At the LAK on r2SCAN geometries level, an In atom (bonded to 5 O; 3.95 Å from the defect) at interstitial H (charge -1; as a hydroxyl; nearest metals Ga at 2.5 Å, Ga at 2.6 Å, Zn at 2.6 Å, In at 2.8 Å and Ga at 2.8 Å) in amorphous In-Ga-Zn oxide (In:Ga:Zn = 1:2:1) (remark: such values missed their lab check, which had only other elements; a learned potential made the glass; it may ionize in a larger cell; metals trap two of the electrons, and in HSE06 such forms are almost never as stable as charge +1) shows a quadrupole coupling C_Q of ¹¹⁵In of -309 MHz.
According to DFT-r2SCAN, InGaZnO4 (R3m) with [Si_Zn] = 7.7×10²⁰ cm⁻³ (6.25% of all Zn sites) (Ga/Zn layer-ordered crystal, periodic neutral dopants on Cs sites, pristine r2SCAN cell, no SOC) (remark: not checked against measurements) has a Fermi level above the conduction band edge of 1.409 eV.
At the RPBE//r2SCAN+rVV10 level, the reaction SiH2Cl2(g) → SiH2Cl* + Cl* (dissociative adsorption) at two top atoms that surface each other across a trough (bare Si and bare Si) on otherwise H-covered Si(110) (1.25 nm² cell) (remark: not checked against measurements) shows an adsorption energy before reaction (negative if bound) of 0.16 eV and a reaction energy (from the separated reactants to the product) of -1.53 eV.
At the RPBE//rev-vdW-DF2 level, O adatom layer on Al3Sc(111) terminated by both Al and Sc atoms (1.16 nm² surface supercell) (remark: not checked against measurements; lies above a mixture of thinner and denser layers in rev-vdW-DF2) shows a mean formation energy per adsorbate (3.4 per nm², against O2(g)) of -4.15 eV, a mean formation energy per adsorbate (6.9 per nm², against O2(g)) of -4.14 eV and a mean formation energy per adsorbate (10.3 per nm², against O2(g)) of -4.19 eV.
At the B2GP-PLYP-D3(BJ)//ωB97X-D3(BJ) level, the gas-phase dissociation InH3(PMe3) → InH3 + PMe3 (remark: not checked against measurements) shows a bond dissociation energy at 0 K of 0.95 eV.
According to optB88-vdW//rev-vdW-DF2, SiH2Br2_ads → SiH2Br_ads + Br_ads on silicon-terminated tetragonal MoSi2(112) (remark: not checked against measurements) has a reaction energy (each species adsorbed separately) of -1.28 eV.
At the HSE06 (relaxed in HSE06) level, N on O's site in amorphous In-Ga oxide (In:Ga = 1:2) (at an O site originally bonded to Ga at 1.83 Å, In at 2.06 Å, In at 2.15 Å, Fermi level at the conduction band minimum, against ½N2 and ½O2) (remark: a learned potential made the glass; not checked against measurements, and a related check on crystals missed; one site in one model) shows a formation energy (charge +1) of 4.91 eV, a formation energy (charge 0) of 4.49 eV and a formation energy (charge -1) of 2.95 eV.
According to HSE06 on r2SCAN geometries, an O atom (bonded to 2 In and 1 Zn; 2.65 Å from the defect) at interstitial H (charge -1; as H on metal; nearest metals Zn at 1.7 Å, Zn at 1.7 Å, In at 2.5 Å, Ga at 3.0 Å and Zn at 3.2 Å) in amorphous InGaZnO_x (In/Ga/Zn molar ratio 2/1/1) (remark: such values missed their lab check; a learned potential made the glass; usually not the lowest form at this charge) has a quadrupole coupling C_Q of ¹⁷O of 3.22 MHz.
At the rev-vdW-DF2 level, a 3-layer stack of GaSe in AbbA CaaC AccA stacking (sites lettered from the bottom, anions in capitals) (remark: not checked against measurements) shows a spacing between the facing atomic planes of layers 1 and 2 (from the bottom) of 3.215 Å and a spacing between the facing atomic planes of layers 2 and 3 (from the bottom) of 3.248 Å.
At the r2SCAN on HSE06 geometries level, tungsten on the silicon site in 4H-silicon carbide (4H polytype, charge -1, spin 3/2, on the hexagonal site of Si, about C3v symmetry, nucleus: W with 4 C at 2.03 to 2.09 Å, part of the defect and with the most spin) (remark: transition-metal guests' couplings missed their lab check; the orbital term is left out, and may be large; the isotropic part lacks core polarization; in a test radical the isotropic part was over 25% off the all-electron value) shows an axial ¹⁸³W hyperfine coupling b (A∥ = a + 2b) of 12.1 MHz.
According to transition-state theory on optB88-vdW//r2SCAN+rVV10, the reaction BuPO3H2 → O2P(OH)Bu* + H* (by O-H scission; BuPO3H2 = butylphosphonic acid) on amorphous TiO2 with 4.1 OH per nm² (1.46 nm² cell, gas at 10 Pa) (remark: r2SCAN+rVV10 missed its lab check on sticking probabilities; one patch of a glass that a learned potential made) has a log10 of the rate constant of the reaction from the adsorbed state in s⁻¹ (250 °C) of 10.0.
According to r2SCAN ΔSCF on HSE06 geometries, an Al atom (bonded to 3 O at 1.81 to 1.84 Å and 1 Hf at 2.90 Å; 1.6 Å from the defect's centre; 1.2 Å into the amorphous Al2O3 from the interface) at an O vacancy (charge 0; 0.5 Å into the amorphous Al2O3 from the interface) in a stack of amorphous HfO2 on amorphous Al2O3 (remark: atoms' shifts narrowly missed their lab check; one small model of the interface; the frozen core made Al's shifts 12% off in test molecules) has a core-level Al 2p binding-energy shift (relative to the mean line inside the amorphous Al2O3 without the defect) of -1.47 eV.
At the vdW-DF2 level, N2O on Mo(110) bearing a (2×1) half layer of O at threefold sites (adsorbed without dissociation, 0.89/nm²) (remark: not checked against measurements; at best metastable, as a reacted form is lower in r2SCAN+rVV10) shows an adsorption energy (negative if bound) of -0.28 eV.
According to r2SCAN+rVV10, the reaction Ru(EtCp)2 → C14H17Ru* + H* (dissociative adsorption) on Ru(0001)-(2×2)-O surface (0.25 ML, hcp sites) (surface cell area 1.01 nm²) (remark: this method missed its lab check on barriers) has an activation barrier (from the adsorbed state) of 0.98 eV, a transition-state energy (relative to the separated reactants) of -0.58 eV, a reverse barrier of 0.21 eV and an overall barrier (largest rise from any state to a later one) of 0.98 eV.
At the ωB97X-D3(BJ) level, gaseous CH3C≡CH (name: propyne) shows a shortest C-H bond length of 1.065 Å, a longest C-H bond length of 1.092 Å, a shortest C-C bond length of 1.198 Å and a longest C-C bond length of 1.462 Å.
At the DD-r2SCAN level, lanthanum on the hafnium site complexed with an interstitial hydrogen atom in monoclinic hafnia (P2_1/c) (net spin moment: 1 μB for charge -1, 0 μB for charge -2, metastable defect configuration for charge -1) (remark: one charge is never the lowest (negative U); the host also self-traps holes; such barriers missed their lab check, and real ones can be far lower) shows a Marcus capture barrier (hole capture at charge -2) of 0.16 eV.